Simulation summary

- hydroxylated α-cristobalite SiO$_{2}$(101) (single silanols, 4.9 OH/nm²), C atom (in C13H17Hf; bonded to 3 H and C; one of 2 alike) of the adsorbed product of the step O-H* + Hf(MeCp)2Me(OMe) → O-Hf(MeCp)2Me* + MeOH, adsorbed at a surface density of 0.61 × 10¹⁴ per cm²: HSE06 ΔSCF on r2SCAN+rVV10 geometries (remark: its lab check passed, but had no case like this; the product may have lower forms) C 1s binding energy (referenced to the vacuum level of the adsorbate-free surface, calibrated to one measured line) 290.20 eV